Q: What does hybrid DFT (HSE06) give for a Mg substitutional on Ga (MgGa) in ZnInGaO₄ in No. 160 (modeled as ordered, charge state q = -1)?
A: The Mg self-force constant along the softest principal axis is 11.7 eV/Å², the intermediate principal value of the onsite force-constant tensor Φ_ii of the magnesium atom is 13.5 eV/Å² and the maximum principal value of the onsite force-constant tensor Φ_ii of the magnesium atom is 13.5 eV/Å².